DFT results

1. ruthenium (0001) with 100% of its fcc hollows filled by adsorbed H, reaction BuSH → SBu* + H* (by S-H scission; BuSH = butanethiol), 1.01 nm² cell, gas at 10 Pa: transition-state theory on rev-vdW-DF2//r2SCAN+rVV10 (remark: this method missed its lab check on sticking probabilities) activation energy for reaction out of the adsorbed state from the Arrhenius equation at 250 °C 0.82 eV, log10 of the surface reaction rate constant relative to the adsorbed state, k in s⁻¹, T = 250 °C 4.1, log10 k_r (reverse reaction, k_r in s⁻¹) at 250 °C 12.1, log10 of the reaction probability at 250 °C -8.4
2. initially unpassivated InP(110) with hydrogen adsorbed to an areal density of 16.3 atoms/nm², 1.47 nm² cell: RPBE//r2SCAN+rVV10 (remark: a rebuilt layer, which a real surface needn't reach; r2SCAN+rVV10 missed its lab check on level shifts) ΔV_vac relative to the unmodified surface, referenced to the bulk-like potential in the slab interior -1.06 eV
3. P21/c monoclinic phase of HfO2 with Mg dopants at 6.25% of cation sites and charge-neutralizing O vacancies at 3.12% of sites, clamped to the polar phase's (111) plane at 0% biaxial strain, in its own lowest orientation, one quasi-random Hf30Mg2O62 cell: r2SCAN+rVV10 (remark: the monoclinic phase is strongly distorted) average QTAIM atomic charge of Mg 1.77 e, average QTAIM atomic charge of Hf 2.72 e, average QTAIM atomic charge of O -1.38 e
4. amorphous In-Ga-Zn oxide (In:Ga:Zn = 10:1:1), O vacancy (charge +1; the missing O was bonded to 3 In; nearest metals In at 2.0 Å, In at 2.2 Å, In at 2.3 Å, In at 3.1 Å and In at 3.6 Å): LAK on r2SCAN geometries (remark: not checked against measurements; a learned potential made the glass; it may ionize in a larger cell; this form is never the stable one in HSE06) second-moment width √M_2 of the full In, Ga and H ESR hyperfine envelope 261.3 mT, rms width of the whole ESR spectrum from In, Ga and H hyperfine coupling with the dominant nucleus omitted 44.9 mT, participation ratio (PR) of the spin density as a fraction of a roughly 180-atom cell 0.061